Calculations on LiCrGe₂O₆ (#15) with r2SCAN+U yield a bulk modulus of 117 GPa.